First-principles data

AgAsS [Pnma] by DFT-r2SCAN -> distance between the nearest arsenic and sulfur atoms 2.22 Å, distance between the nearest silver and sulfur atoms 2.53 Å
W3La2O12 [C2/c, No. 15] by DFT-r2SCAN -> distance between the nearest tungsten and oxygen atoms 1.75 Å, distance between the nearest lanthanum and oxygen atoms 2.43 Å
ordered Ga0.5Al1.5O3 [R-3, No. 148] by DFT-r2SCAN -> distance between the nearest aluminum and oxygen atoms 1.86 Å, distance between the nearest gallium and oxygen atoms 1.91 Å
NiMgTb [Cmcm, No. 63] by DFT-r2SCAN -> nearest-neighbour Ni–Ni distance 2.47 Å, distance between the nearest terbium and nickel atoms 2.79 Å, distance between the nearest magnesium and nickel atoms 2.85 Å
RhNiSr3O6 [R-3c, No. 167] by DFT-r2SCAN -> distance between the nearest rhodium and oxygen atoms 2.00 Å, distance between the nearest nickel and oxygen atoms 2.15 Å, distance between the nearest strontium and oxygen atoms 2.48 Å
PdSO3 [C2/m, No. 12] by r²SCAN+rVV10 -> distance between the nearest sulfur and oxygen atoms 1.51 Å, distance between the nearest palladium and oxygen atoms 2.03 Å
Ir6Ba7O19 [C2/m, No. 12] by DFT-r2SCAN -> distance between the nearest iridium and oxygen atoms 1.99 Å, distance between the nearest barium and oxygen atoms 2.61 Å
HgBiO2Cl [P2_1/m, No. 11] by r²SCAN+rVV10 -> distance between the nearest bismuth and oxygen atoms 2.12 Å, distance between the nearest mercury and oxygen atoms 2.29 Å, distance between the nearest mercury and chlorine atoms 2.51 Å